Calculated properties

RPBE//r2SCAN+rVV10 predicts that the reaction Hf(SCH3)* + 3 F* → Hf vacancy + HfF3(SCH3)(g) at a top Hf atom (originally bonded to 6 F; already out on the surface, 6.3 Å from its lattice site) on fluorinated m-HfO₂(-111), F areal density 18.3 × 10¹⁴ cm⁻² (rebuilt surface, 1.31 nm² simulation cell) (remark: not checked against measurements; the surface has many rebuilt forms, and lower ones may exist; the surface is metastable, as it has a lower form) has a desorption energy of the etch product of -0.28 eV.
rev-vdW-DF2//r2SCAN+rVV10 gives the reaction ZrBr4* → ZrBr4(g) at the added Zr atom (originally bonded to 6 F) on β-ZrF4(100) with one added ZrF4 unit (1.54 nm² cell) (remark: not checked against measurements; a state may be metastable) a desorption energy of the etch product of 0.96 eV.